Q: What does hybrid DFT (HSE06) give for a (0001)-oriented surface of rhombohedral MnP2S6 (space group R3, no. 146) (outermost layer 3 S, subsurface P, from the bulk band edges)?
A: The ionisation energy is 6.7 eV.

Q: What does hybrid DFT (HSE06) give for a (001)-oriented surface of orthorhombic SrV3O7 (strontium vanadium oxide) (space group Pmmn, no. 59) (outermost layer Sr, subsurface 2 O, O and 2 V, from the bulk band edges)?
A: The ionisation energy is 4.2 eV.

Q: What does hybrid DFT (HSE06) give for a (100)-oriented surface of barytocalcite barium calcium carbonate (outermost layer 3 O, subsurface Ca, from the bulk band edges)?
A: The ionisation energy is 6.8 eV.

Q: What does hybrid DFT (HSE06) give for a (010)-oriented surface of monoclinic MoSmO4F (space group P2_1/c, no. 14) (outermost layer O, subsurface O, from the bulk band edges) (remark: 4f levels left out)?
A: The ionisation energy is 9.9 eV.

Q: What does r2SCAN+rVV10 give for a (100)-oriented surface of monoclinic SnN2Se2 (space group C2/m, no. 12) (outermost layer Se, subsurface N, from the bulk band edges)?
A: The ionisation energy is 6.5 eV.

Task: estimate the hybrid DFT (HSE06) result for a (310)-oriented surface of cubic Mg3NiO4 (magnesium nickel oxide) (space group Pm-3m, no. 221) (outermost layer Mg2O2, subsurface MgNiO2, from the bulk band edges).
Answer: ionisation energy 5.8 eV

Q: What does DFT (r2SCAN) give for a (11-20)-oriented surface of rhombohedral cesium hexafluorobromate(V) (CsBrF6) (space group R-3, no. 148) (outermost layer F, subsurface F and F, from the bulk band edges)?
A: The ionisation energy is 8.3 eV.

Q: What does hybrid DFT (HSE06) give for a (001)-oriented surface of monoclinic BeSiAsP (space group Cc, no. 9) (outermost layer a half layer of AsP, subsurface BeSi, from the bulk band edges)?
A: The ionisation energy is 6.0 eV.

Task: estimate the r2SCAN+rVV10 result for a (001)-oriented surface of orthorhombic In4As3P (space group Pmm2, no. 25) (outermost layer a half layer of In, subsurface AsP, from the bulk band edges).
Answer: ionisation energy 4.8 eV

Q: What does hybrid DFT (HSE06) give for a (001)-oriented surface of tetragonal Si2BAs (space group I-42d, no. 122) (outermost layer 2 Si, subsurface BAs, from the bulk band edges)?
A: The ionisation energy is 5.4 eV.

Task: estimate the r2SCAN+U result for a (10-1)-oriented surface of monoclinic BaMn2O9P2 (space group C2, no. 5) (outermost layer O, subsurface O and O, from the bulk band edges).
Answer: ionisation energy 7.4 eV

Q: What does hybrid DFT (HSE06) give for the (100) surface of PtS (space group P42/mmc) (ending in half a plane of PtS2 over Pt, from the bulk band edges)?
A: The ionisation energy is 6.6 eV.

Task: estimate the hybrid DFT (HSE06) result for a (100)-oriented surface of monoclinic UPb2TeO8 (space group P2_1/c, no. 14) (outermost layer a half layer of Pb, subsurface 2 O, from the bulk band edges).
Answer: ionisation energy 5.8 eV

Q: What does r2SCAN+rVV10 give for a (110)-oriented surface of monoclinic In2Ag2TeSe3 (space group C2, no. 5) (outermost layer Se, subsurface In, from the bulk band edges)?
A: The ionisation energy is 5.6 eV.

Q: What does hybrid DFT (HSE06) give for a (11-1)-oriented surface of monoclinic Ag4P2S7 (space group C2/c, no. 15) (outermost layer Ag, subsurface S, from the bulk band edges)?
A: The ionisation energy is 6.0 eV.

Q: What does DFT (r2SCAN) give for a (10-10)-oriented surface of trigonal Sm2O2Se (space group P-3m1, no. 164) (outermost layer a half layer of Se, subsurface SmO, from the bulk band edges) (remark: 4f levels left out)?
A: The ionisation energy is 5.7 eV.

Q: What does hybrid DFT (HSE06) give for a (0001)-oriented surface of rhombohedral Mn2InCr3Se8 (manganese indium chromium selenide) (space group R-3m, no. 166) (outermost layer a half layer of In, subsurface Mn, from the bulk band edges)?
A: The ionisation energy is 5.7 eV.

Task: estimate the DFT (r2SCAN) result for the (110) surface of SrRuO3 (space group Cm) (ending in Sr over O and Sr, from the bulk band edges).
Answer: ionisation energy 2.8 eV

Task: estimate the hybrid DFT (HSE06) result for a (100)-oriented surface of monoclinic sodium iron double molybdate (NaFeMo2O8) (space group C2/c, no. 15) (outermost layer O, subsurface MoO and O, from the bulk band edges).
Answer: ionisation energy 10.5 eV

Q: What does DFT (r2SCAN) give for a (111)-oriented surface of orthorhombic Ba3Ga2N4 (barium gallium nitride) (space group Pnna, no. 52) (outermost layer Ba, subsurface Ga and N, from the bulk band edges)?
A: The ionisation energy is 2.1 eV.

Task: estimate the hybrid DFT (HSE06) result for the (110) surface of Sr2PtIrO6 (space group C2/m) (ending in Pt over O, from the bulk band edges).
Answer: ionisation energy 5.1 eV

Q: What does hybrid DFT (HSE06) give for a (001)-oriented surface of monoclinic Gd2GeO5 (space group P2_1/c, no. 14) (outermost layer O (out of GdO), subsurface Gd, Ge, a half layer of O, O, O, Gd (out of GdO), GdO, O, O, Gd, Ge, 4 O, Ge, Gd, O, O, GdO and GdO, from the bulk band edges)?
A: The ionisation energy is 8.4 eV.

Q: What does DFT (r2SCAN) give for a (001)-oriented surface of monoclinic rubidium copper trichloride (RbCuCl3) (space group C2/c, no. 15) (outermost layer Cl, subsurface Cu, from the bulk band edges)?
A: The ionisation energy is 7.5 eV.

Q: What does r2SCAN+rVV10 give for a (100)-oriented surface of tetragonal MgCdSe2 (magnesium cadmium selenide) (space group P-4m2, no. 115) (outermost layer CdSe, subsurface MgSe, from the bulk band edges)?
A: The ionisation energy is 6.4 eV.

Task: estimate the hybrid DFT (HSE06) result for a (110)-oriented surface of orthorhombic GaZnON (space group Pmc2_1, no. 26) (outermost layer GaZnON, subsurface GaZnON, from the bulk band edges).
Answer: ionisation energy 6.7 eV

Task: estimate the hybrid DFT (HSE06) result for the (01-12) surface of Zn2FeAl3O8 (space group R-3m) (ending in half a plane of Al2O4 over Zn, from the bulk band edges).
Answer: ionisation energy 7.4 eV

Task: estimate the hybrid DFT (HSE06) result for a (001)-oriented surface of monoclinic Lu2ZnO4 (lutetium zinc oxide) (space group C2/m, no. 12) (outermost layer O, subsurface Lu, from the bulk band edges).
Answer: ionisation energy 7.1 eV

Task: estimate the DFT (r2SCAN) result for the (041) surface of Cs2LiVO4 (space group Cmc21) (ending in Cs over O, CsLi, 2 O, Li and V, from the bulk band edges).
Answer: ionisation energy 4.4 eV

Task: estimate the DFT (r2SCAN) result for a (11-20)-oriented surface of rhombohedral CaIn2SnO6 (calcium indium tin oxide) (space group R3, no. 146) (outermost layer O, subsurface O and O, from the bulk band edges).
Answer: ionisation energy 7.3 eV

Q: What does r2SCAN+U give for the (101) surface of MnF4 (space group I41/a) (ending in 2 F (out of 3 F) over F, F (out of 3 F) and Mn, from the bulk band edges)?
A: The ionisation energy is 10.6 eV.

Task: estimate the hybrid DFT (HSE06) result for a (11-1)-oriented surface of monoclinic Ba3MoO6 (barium molybdenum oxide) (space group C2/m, no. 12) (outermost layer O, subsurface Ba, from the bulk band edges).
Answer: ionisation energy 4.6 eV

Q: What does DFT (r2SCAN) give for a (001)-oriented surface of α-lanthanum scandium borate (outermost layer O, subsurface O and B, from the bulk band edges)?
A: The ionisation energy is 7.1 eV.